Computed values

compound  space group  case  method  remark  result
barium scandium tantalum oxide (Ba₂ScTaO₆)  No. 123  -  DFT-PBEsol  doubtful  orientationally averaged effective hole mass (harmonic average) 0.726 m0
BeCu₂GeTe₄  No. 121  -  DFT (LDA)  doubtful: it includes the strain energy of another functional's geometry  formation energy -0.10 eV atom⁻¹
intermetallic CoPdAg₂In  No. 156  (0001) biaxial strain, ε = +2.4%  MACE-MPA-0 (machine-learned potential)  -  volume per atom 19.2 Å³ per atom
InAl₄SbAs₄  No. 44  (001) biaxial strain, ε = +1.5%  DFT-r2SCAN  -  lowest zone-center optical phonon frequency (negative if imaginary) 55.63 cm^-1; direction-averaged optical dielectric constant 9.463; mean long-wavelength refractive index 3.076